Q: What does LDA on r²SCAN+rVV10 geometries give for the 180° DW on (010) in o-ZrO$_2$ (Pca21) (local Pbca wall (tetragonal reversed, polar layers in register), a/b strain +1.5%/0%) (remark: not checked against measurements)?
A: The areal energy density of the domain wall is -17.8 mJ/m².